At the DFT-r2SCAN level, FeCoPt2 [Cm] shows an average DOS within approximately ±0.2 eV of the Fermi level of 0.680 states/eV per atom, a mean carrier speed at the Fermi energy of 3.973 10⁵ m/s, a near-EF spin polarization of -60.82 % and a maximum atom-resolved spin moment of 3.193 μB.

At the PET-OMAD-S (machine-learned potential) level, a neutral As-on-N antisite in Ca2La4As3N2 [I4/mmm] (33-atom cell, from the pure elements) shows a defect formation energy of 2.5 eV.

At the PET-OMAD-S (machine-learned potential) level, Au_Ru (site 1 of 2) in tetragonal Ru3Hf5 [P4/mmm] (1 in 12) shows an energy of substitution of 0.3 eV.

At the BEEF-vdW level, a (100)-oriented tetragonal Al2NiRhLa surface [P4/nmm] (8.5 Å film) shows a workfunction of 3.9 eV.

At the DFT-HSE06 level, a (110) film of Ta3Pt4 (about 7 Å thick, with Nb for the outermost Ta) shows a calculated band gap Eg of 0.0 eV.

At the DFT-r2SCAN level, the (001) surface of Ti5Co6Ni [Immm] (17.8 Å film) shows an average DOS within approximately ±0.2 eV of the Fermi level of 0.789 states/eV per atom.

At the HSE12s level, a (11-20)-oriented trigonal GaB3N3P surface [P3m1] (7.2 Å film) shows a calculated band gap Eg of 1.4 eV.

According to vdW-DF2, a (10-10)-oriented hexagonal Sn2Al3RuY3 surface [P-62m] (6.2 Å film) (remark: doubtful: it includes the strain energy of another functional's geometry) has a γ_surf of 0.8 J m-2.

According to PET-OMat-S (machine-learned potential), hexagonal AlTi4GeN2 [P-6m2] has a Hill shear modulus of 95.92 GPa, a polycrystalline Young's modulus (Hill) of 237.8 GPa, a single-crystal elastic constant C11 of 259.6 GPa, a single-crystal elastic constant C12 of 77.93 GPa, a single-crystal elastic constant C13 of 107.9 GPa and a single-crystal elastic constant C33 of 264.8 GPa.

At the DFT-r2SCAN level, the (100) face of orthorhombic calcium ferrate(IV) [Pnma] (10.5 Å film) shows a workfunction of 5.8 eV.

At the DFT-r2SCAN level, cubic Rh12Nb3Ta [Im-3m] shows a cell volume per atom of 14 Å3/atom.

According to DFT-PBEsol, Y6CSe5 [C2/m] has a cell volume per atom of 22 Å3/atom.

According to DFT-HSE06, a (11-20)-oriented rhombohedral ZnNiPdSr surface [R3m] (4.3 Å film) (remark: doubtful: it includes the strain energy of another functional's geometry) has a γ_surf of 1.0 J m-2.

According to mBJ, P_Se (site 1 of 2) in monoclinic Mg3Se2Te [Cc] (1 in 16) has a total spin moment ms of the cell of 1 μB and a maximum atom-resolved spin moment of 0.331 μB.

At the DFT-HSE06 level, Te_Se in hexagonal CeSeH [P6_3/mmc] (1 in 8) shows a total spin moment ms of the cell of 8 μB and a maximum atom-resolved spin moment of 0.916 μB.

At the DFT-HSE06 level, a (100)-oriented tetragonal NiCaO3 surface [I4/mcm] (5.0 Å film) shows a magnetization M of 0.0 μ_B/atom.